HSE06 ΔSCF on r2SCAN+rVV10 geometries predicts that a surface O atom (bonded to H and Si, and to Co of the adsorbate; donating an H bond to O; 0.3 Å below the adsorbate-free surface's top heavy atom) beside the adsorbed product of the step Co(CO)3(NO) → Co(CO)2(NO)* + CO on (101)-oriented α-cristobalite SiO2 with a single-silanol surface concentration of 4.9 × 10¹⁴ cm⁻² (surface coverage 0.61 nm⁻²) (remark: its lab check passed, but had no case like this; the product may have lower forms) has an O 1s binding energy (referenced to the vacuum level of the adsorbate-free surface, calibrated to one measured line) of 539.06 eV and an E_B(O 1s) − E_B(substrate O 1s) of 1.11 eV.
r2SCAN ΔSCF on r2SCAN+rVV10 geometries gives a surface O atom (bonded to O and 3 Hf; 4.7 Å below the adsorbate-free surface's top heavy atom; one of 2 alike) beside reacted F2 (split into 2 × F (on Hf)) on HfO2 (amorphous, 6.7 surface F per nm²) (surface coverage 0.84 nm⁻²) (remark: its lab check passed, but had no case like this; one small patch, and a learned potential made the glass; the surface is metastable, as it has a lower form; other products may be lower; less sure, as electrons probably drifted into a level that the hole pulls down) an O 1s binding energy (referenced to the vacuum level of the adsorbate-free surface, calibrated to one measured line) of 538.08 eV, an E_B(O 1s) − E_B(substrate O 1s) of 2.45 eV and an O 1s final-state shift vs. the substrate line of 0.10 eV.